Within PBEsol, a neutral vacant La site (Va_La) in LaScO3 (lanthanum scandate) (P-6m2) (45-site supercell, all Δμ = 0 relative to the elemental phases) is found to have a formation energy of 8.85 eV.

Within r²SCAN+SOC, a neutral Ti-on-Ga antisite in Ti2Ru3Ga (P-3m1) (36-atom cell, from the pure elements) (remark: doubtful: it includes the strain energy of another functional's geometry) is found to have a formation energy of -0.64 eV.

A neutral vacant Ir site (Va_Ir) in Hf2Cr3Ir (P63/mmc) (36-site supercell, all Δμ = 0 relative to the elemental phases) was studied in PET-OMAD-S (machine-learned potential), where its formation energy equals 4.44 eV.

A neutral In-on-Ga antisite (In_Ga) (8-fold site) in SrIn4Ga3 (P4/mmm) (32-site supercell, all Δμ = 0 relative to the elemental phases) was studied in BEEF-vdW (remark: doubtful: it includes the strain energy of another functional's geometry), where its formation energy equals 0.49 eV.

Within r²SCAN+rVV10, a neutral vacant Ge site (Va_Ge) (next to 3 Co, 2 Ge and 6 Pd) in PdCoGe (P-62m) (27-site supercell, all Δμ = 0 relative to the elemental phases) (remark: not the ground state; doubtful: it includes the strain energy of another functional's geometry) is found to have a formation energy of 0.92 eV.

A neutral F interstitial in Pt3SnSeS7 (Cm) (24-atom cell, from the pure elements) was studied in PET-MAD-S 1.6+D3(BJ) (machine-learned potential), where its formation energy equals -0.95 eV.

A neutral vacant Sb site (Va_Sb) in Zr6BiSb (Pm-3) (32-site supercell, all Δμ = 0 relative to the elemental phases) was studied in LDA (remark: doubtful: it includes the strain energy of another functional's geometry), where its formation energy equals 4.69 eV.

Neutral H at an interstitial site (H_i) in Sc3Zn2Ga (P4/mmm) (24-site supercell, all Δμ = 0 relative to the elemental phases) was studied in PET-MAD-S 1.6 (machine-learned potential), where its formation energy equals -0.13 eV.

A neutral Au vacancy (4-fold site) in Ba2Au3Sn4Ge (P-4m2) (30-atom cell, from the pure elements) was studied in PBEsol, where its formation energy equals 1.15 eV.

Within r²SCAN+D3(BJ), a neutral vacant Nb site (Va_Nb) (site 2 of 2) in MgZrNb2O8 (P2) (48-site supercell, all Δμ = 0 relative to the elemental phases) (remark: doubtful: it includes the strain energy of another functional's geometry) is found to have a formation energy of 18.30 eV.

Neutral Mg at an interstitial site (Mg_i) in Ti6Rh7Al16 (Fm-3m) (29-site supercell, all Δμ = 0 relative to the elemental phases) was studied in r2SCAN, where its formation energy equals 0.05 eV.

Neutral B at an interstitial site (B_i) in TaV2Mn3 (P4/mmm) (24-site supercell, all Δμ = 0 relative to the elemental phases) was studied in MACE-MPA-0 (machine-learned potential), where its formation energy equals 1.41 eV.

Within PET-OMat-S (machine-learned potential), a neutral native As interstitial (As_i) in InAl5PAs5 (P3m1) (48-site supercell, all Δμ = 0 relative to the elemental phases) is found to have a formation energy of 2.64 eV.

Within r2SCAN, a neutral vacant Al site (Va_Al) (4-fold site) in ordered LaPd2Ga0.5Al1.5 (C222) (30-site supercell, all Δμ = 0 relative to the elemental phases) is found to have a formation energy of 1.71 eV.

A neutral vacant Mg site (Va_Mg) in CaMg2Pt9 (R-3m) (36-site supercell, all Δμ = 0 relative to the elemental phases) was studied in PET-MAD-S 1.6 (machine-learned potential), where its formation energy equals 2.88 eV.

Within PBEsol, a neutral vacant Cu site (Va_Cu) in LiSr2CuO4 (P4/mmm) (32-site supercell, all Δμ = 0 relative to the elemental phases) is found to have a formation energy of 4.60 eV.

Within r²SCAN+SOC, a neutral Ag-on-Pt antisite in MgPtPdAg (Pmmm) (32-atom cell, from the pure elements) is found to have a formation energy of 0.34 eV.

Within r²SCAN+D3(BJ), a neutral Ga-on-In antisite (next to 2 As and 2 P) in In3Ga2PAs4 (Cm) (30-atom cell, from the pure elements) is found to have a formation energy of -0.07 eV.

Within N12, a neutral Ga-on-Pt antisite (Ga_Pt) (site 1 of 3) in Ca2Pt4Zn3Ga (P-4m2) (30-site supercell, all Δμ = 0 relative to the elemental phases) (remark: doubtful: it includes the strain energy of another functional's geometry) is found to have a formation energy of 0.83 eV.

Within HSE06, a neutral In-on-Ag antisite (In_Ag) (next to 12 Ag) in Au3Ag5In4 (P3m1) (48-site supercell, all Δμ = 0 relative to the elemental phases) (remark: doubtful: it includes the strain energy of another functional's geometry) is found to have a formation energy of -0.39 eV.

Within LDA, a neutral F vacancy in Na2IrF6 (P-31m) (27-atom cell, from the pure elements) (remark: doubtful: it includes the strain energy of another functional's geometry) is found to have a formation energy of 4.59 eV.

Within HSE06, a neutral vacant Ir site (Va_Ir) (site 3 of 3) in Ca2Ir5B4 (Fmmm) (44-site supercell, all Δμ = 0 relative to the elemental phases) (remark: doubtful: it includes the strain energy of another functional's geometry) is found to have a formation energy of 3.71 eV.

A neutral native As interstitial (As_i) in B6P5As (Cm) (24-site supercell, all Δμ = 0 relative to the elemental phases) was studied in MACE-MPA-0 (machine-learned potential), where its formation energy equals 7.06 eV.

A neutral vacant Al site (Va_Al) in ordered In0.75Al0.25Sb (Pm) (32-site supercell, all Δμ = 0 relative to the elemental phases) was studied in MS1 (remark: doubtful: it includes the strain energy of another functional's geometry), where its formation energy equals 2.66 eV.

Within r2SCAN, a neutral Ga vacancy in In3Ga3WO12 (R3) (38-atom cell, from the pure elements) is found to have a formation energy of 9.22 eV.

Within HSE06+D3(BJ), a neutral vacant Te site (Va_Te) (site 2 of 8) in Bi4Sb2SeTe8 (P3m1) (45-site supercell, all Δμ = 0 relative to the elemental phases) (remark: doubtful: it includes the strain energy of another functional's geometry) is found to have a formation energy of 2.19 eV.

A neutral Ta-on-Sn antisite (Ta_Sn) in TaSn2 (P3112) (27-atom supercell, Ta-rich conditions) was studied in HSE06 (remark: doubtful: it includes the strain energy of another functional's geometry), where its formation energy equals 0.50 eV.

Within PET-OMat-S (machine-learned potential), a neutral Zn-on-Ag antisite (Zn_Ag) (site 3 of 5) in Ag12Zn3Ga (P4/mmm) (32-site supercell, all Δμ = 0 relative to the elemental phases) is found to have a formation energy of 0.01 eV.

Within PBEsol, a neutral vacant Ti site (Va_Ti) (11-fold site) in Ti6AlAs2 (P31m) (27-site supercell, all Δμ = 0 relative to the elemental phases) (remark: doubtful: a label or description may not fit the structure that was computed) is found to have a formation energy of 0.76 eV.

Within r²SCAN+D3(BJ)-ATM, a neutral vacant O site (Va_O) in Zr6NO2 (Pnnm) (36-site supercell, all Δμ = 0 relative to the elemental phases) is found to have a formation energy of 5.94 eV.

Within MACE-MPA-0 (machine-learned potential), a neutral vacant Cu site (Va_Cu) (next to 4 Cu, 4 Pd and 4 Pt) in Pt2PdCu3 (P4/mmm) (54-site supercell, all Δμ = 0 relative to the elemental phases) is found to have a formation energy of 1.37 eV.

Within r²SCAN+rVV10+SOC, a neutral vacant P site (Va_P) in Nb4GaC2P (P-6m2) (32-site supercell, all Δμ = 0 relative to the elemental phases) (remark: doubtful: it includes the strain energy of another functional's geometry) is found to have a formation energy of 3.01 eV.